Simulation summary

formula  symmetry  case  theory  work function [eV]
SrCuMnSe3 (110)  Cmcm, #63  7.5 Å thick layer  GGA-PBEsol  4.19
PdZrAs2  P4/nmm  (100) surface, 7.7 Å film  GGA-PBEsol  4.59
CaLa2P  -  film with its surfaces parallel to the (11-20) planes, ≈8-Å-thick layer with the outermost Ca substituted by Sr, indices in the ordered crystal's lattice basis  r²SCAN  2.68
PdHg (001)  P2_13, #198  13.0 Å thick layer  r²SCAN  4.47
MnAsSe4  -  neutral antisite Se on the As sublattice (Se_As) in a sheet, 36 atoms/cell  HSE06  5.53
Sc2SnN  -  film with its surfaces parallel to the (11-20) planes, ≈10-Å-thick layer with the outermost Sc substituted by Al, indices in the ordered crystal's lattice basis  GGA-PBEsol  4.29
Co2AsTe2  P6_3/mmc, #194  2D form, number of layers: 2  LDA  4.83
Ti2GaC (11-20)  R3m, #160  9.1 Å thick layer  HSE06  2.82
V2Mo (110)  I4/mmm, #139  6.4 Å thick layer  mBEEF  4.81
Pt5Ni4  C2/m  (001) surface, 7.6 Å film  mBEEF  4.84
NbMo5  C2/m  (010) surface, 6.7 Å film  HSE06  4.72
CoPTe (010)  P2_1/c, #14  8.7 Å thick layer  r²SCAN+rVV10  4.93